1. α-cristobalite SiO2(101) with 4.9 single silanols per nm², reaction O-AlMeCl* + H2 → O-AlHCl* + CH4 (co-reactant's ligand exchange; following O-H* + AlMe2Cl → O-AlMeCl* + CH4; the grafted Al is bonded to one O and one OH of the surface), 1.63 nm² cell: RPBE//r2SCAN+rVV10 (remark: not checked against measurements) ΔE$_{ads}$ of the pre-reaction complex (negative when bound) 0.04 eV, reaction energy after byproduct desorption, relative to the separated reactants -0.29 eV, reaction energy from isolated reactants to adsorbed products (before desorption) -0.22 eV, energy cost of releasing the product molecule from the surface into the gas phase -0.07 eV
2. (110) surface of germanium with every outermost atom terminated by a single hydrogen atom, etch step (*Ge)(*GeH)2Ge• + CH2F2(g) → (*Ge)(*GeH)2GeF + CH2F(g) (the dangling bond taking F from CH2F2), 1.36 nm² cell: r2SCAN+rVV10 (remark: not checked against measurements) ΔE$_{ads}$ prior to reaction (< 0 when bound) -0.18 eV, reaction energy ΔE$_{r}$ (free reactants → free products) 0.27 eV, reaction energy from separated reactants to adsorbed products 0.14 eV, energy required to desorb the volatile reaction product 0.13 eV
3. Br-terminated Si(100)-(2×1) (one Br per dimer atom), etch step (*Si)2SiBr2 + HF(g) → (*Si)SiBr2F + *SiH (HF breaking the Si-Si back bond; once the site has reacted with 1 Br2), 1.18 nm² cell: rev-vdW-DF2//r2SCAN+rVV10 (remark: not checked against measurements; includes the strain of a crowded layer; one ligand starts as a bridge to another atom) ΔE$_{ads}$ prior to reaction (< 0 when bound) -0.19 eV, ΔE$_{rxn}$ from isolated reactants to product -0.60 eV, ΔE$_{rxn}$ (separated reactants → product, best site found) -1.41 eV